First-principles data

r2SCAN predicts that Bi₂KSbO₆ [R3, rhombohedral] has a calculated widest gap near the Fermi level of 3.129 eV and a calculated gap between filled and empty levels of 3.129 eV. HSE06 predicts that a neutral vacant Y site (VY) (next to 1 Bi and 5 Te) in BiY₄Te₃ [I4/mmm, tetragonal] (40-atom cell, μ_i = μ_i(pure element)) (remark: doubtful: it includes the strain energy of another functional's geometry) has a formation energy of 0.4 eV. HSE06 predicts that the (010) surface of ZnBeS₂ [Pmc2₁, orthorhombic] (12.5 Å thick layer) has an electron affinity of 2.4 eV. WC gives a neutral native Ag interstitial (Agᵢ) in Ag₅Y₄Mg [P4/mmm, tetragonal] (simulation box of 40 atoms) a density of states within about 0.4 eV of the Fermi level of 0.705 states/eV per atom. optB88-vdW gives substitutional Au on the Ag site (AuAg) in AgBC₄N₄ [P4̄3m, cubic] (on 1 of 4 sublattice sites) (remark: doubtful: it includes the strain energy of another functional's geometry) a substitution energy of 0.9 eV. LDA predicts that neutral P on the Ga site (PGa) (site 5 of 6) in AlGa₆P₆As [R3m, rhombohedral] (42-atom cell, μ_i = μ_i(pure element)) (remark: doubtful: it includes the strain energy of another functional's geometry) has a formation energy of 2.7 eV. PBEsol predicts that a neutral vacant Al site (VAl) (next to 10 Al, 1 Cu and 1 Mo) in Al₁₀CuMo [P1̄, triclinic] (36-atom cell, μ_i = μ_i(pure element)) has a formation energy of 0.4 eV. r²SCAN+rVV10 gives the (112̄0) surface of PtMnBaO₆ [P312, trigonal] (5.1 Å thick layer) a largest spin moment on one atom of 1.585 μB. SevenNet-0 (machine-learned potential) predicts that NiPt₂Co₃Si₃ [P3m1, trigonal] has a shear modulus (Hill average) of 42.13 GPa, a Young's modulus (Hill average) of 117.4 GPa, an elastic constant C11 of 239.4 GPa, an elastic constant C12 of 151.4 GPa, an elastic constant C13 of 156.9 GPa and an elastic constant C33 of 243.4 GPa. PBEsol predicts that neutral Li in an interstitial position (Liᵢ) in NiUBa₂O₆ [Fm3̄m, cubic] (40-atom cell, μ_i = μ_i(pure element)) has a formation energy of 0.5 eV. optB88-vdW predicts that InPdBa [P6̄2m, hexagonal] (remark: doubtful: it includes the strain energy of another functional's geometry) has a formation energy of -0.7 eV per atom. r²SCAN+D3(BJ)-ATM gives substitutional Sc on the Sb site (ScSb) (site 1 of 3) in hexagonal Sb₂Te (on 1 of 24 sublattice sites) (remark: doubtful) a density of states within about 0.4 eV of the Fermi level of 0.236 states/eV per atom. SevenNet-l3i5+D3(BJ) (machine-learned potential) predicts that Zr₂N₂O [I4/mmm, tetragonal] has an elastic constant C44 of 13.47 GPa, a Poisson's ratio (Hill average) of 0.406, a longitudinal speed of sound in a polycrystal of 6.663 km/s, a transverse speed of sound in a polycrystal of 2.655 km/s and an elastic Debye temperature of 341.4 K. r2SCAN gives the (112̄0) surface of AuNi₂PtSc₄ [R3̄m, rhombohedral] (4.6 Å thick layer) (remark: doubtful) a density of states within about 0.2 eV of the Fermi level of 0.920 states/eV per atom. PBEsol+DMFT gives a neutral vacant Rh site (VRh) in Ni₂RhFe [P4/mmm, tetragonal] (simulation box of 32 atoms) a largest lasting moment of a d shell in the paramagnet of 2.688 μB and a largest instantaneous moment of a d shell of 2.881 μB. PET-MAD-S 1.6 (machine-learned potential) predicts that the (010) surface of SnCsFBr₂ [P2₁/m, monoclinic] (8.7 Å thick layer) has a surface energy of 0.2 J/m².